Computed values

Formula; Case; Method; Remark; Fermi level, counted upwards from the conduction band minimum, at which the ion takes two electrons and parts into a neutral O vacancy and a distant ion (charge +1) [eV]
F_O in a-Ga2O3; O site, first coordination shell in the undefected structure: 3 Ga at 1.86, 1.86, 1.91 Å; r²SCAN; "a learned potential made the glass; not checked against measurements; one site in one model"; 0.02